First-principles data

Formula  Space group  Case  Theory  Remark  Formation energy [eV per atom]
tetragonal W7V  P4/mmm  -  hybrid DFT (HSE06)  -  -0.06
C7H7NO2S4  P21/c  -  r2SCAN+D3(BJ)  -  -0.22
ScV2B6  P6/mmm  P6/mmm order with 42% unlike pairs  DFT (r2SCAN)  -  -0.84
tetragonal CdFe2Ti  P4/mmm  -  DFT (PBEsol)  doubtful  0.08
tetragonal LaSr5  P4/mmm  -  r2SCAN-L  -  0.07
hexagonal dimanganese nitride  P63/mmc  -  DFT (r2SCAN)  -  -0.09
In2GaP3  C2/m  -  DFT (PBEsol)  -  -0.03
Ag2Au3In  C2  -  DFT (PBEsol)  -  -0.11
monoclinic CaBaGeS4  P21/m  -  PET-OMat-S (machine-learned potential)  -  -1.41
orthorhombic Cr5Ta  Cmmm  -  rev-vdW-DF2  doubtful: it includes the strain energy of another functional's geometry  0.06
trigonal Pb2VTiS8  P-3m1  -  rVV10  -  -0.56
In2Al2P3Sb  R3m  -  MACE-MPA-0 (machine-learned potential)  -  -0.27